DFT results

Si₂N₂O (space group Cmc2₁, no. 36) (+3% biaxial strain parallel to (100)) was studied in GW (G₀W₀@PBE), where its calculated lowest direct band-gap energy E_dir equals 6.665 eV. In experiments on Al0.5In0.5N (alloy, wurtzite, P63mc), the optical gap is 2.56 eV (film, sputtered on sapphire, degenerate n-type 10^20-10^21 cm-3, Burstein-Moss shifted). AlInN₂ (space group P3m1, no. 156) (+3% biaxial strain parallel to (0001)) was studied in GLLB-SC, where its calculated lowest direct band-gap energy E_dir equals 1.739 eV. NbAlO₄ (space group P-4m2, no. 115) was studied in GW (G₀W₀@PBE), where its calculated lowest direct band-gap energy E_dir equals 3.474 eV. BiNbLi₂O₆ (space group R3, no. 146) (uniaxially strained by -1% along [0001]) was studied in PBE, where its calculated lowest direct band-gap energy E_dir equals 1.811 eV. Li3AgB4C4 (space group P2/m) was studied in LDA, where its calculated lowest direct band-gap energy E_dir equals 0.682 eV. Zr₃HfO₈ (space group P-4m2, no. 115) was studied in r2SCAN, where its calculated lowest direct band-gap energy E_dir equals 4.670 eV. HfSiC₂ (space group R3m, no. 160) (under an applied pressure of 9 GPa) was studied in PBE, where its calculated lowest direct band-gap energy E_dir equals 1.235 eV. Within GLLB-SC, PtHfS₄ (space group P2/m, no. 10) (-1% biaxial strain parallel to (100)) is found to have a calculated lowest direct band-gap energy E_dir of 1.387 eV.